According to r2SCAN, the Co interstitial in SrGe4O9 [P321] has a ΔV_rel(Co_i) of 10.9 Å^3 and a net cell magnetic moment change ΔM for one added Co atom of 3 Bohr magnetons.

At the r2SCAN level, interstitial Co in Hf4SiN3 [P63/mmc] shows a ΔV_rel(Co_i) of 7.8 Å^3 and a net cell magnetic moment change ΔM for one added Co atom of 0.00 Bohr magnetons.